First-principles data

## free-standing (001) slab of antipolar orthorhombic (Pbca) HfO₂ with 6 cation layers, indexed on a 10.0 × 5.2 × 5.0 Å cell, bare, doped with 2 N for O and 1 O vacancy per 52 Å² cell, dopants in the outermost cation layer
one-shot HSE06 on r²SCAN+rVV10 orbitals and geometries results
remark: not checked against measurements
N dopant formation energy with NH₃ as the source and H₂O as the sink: 1.851 eV per N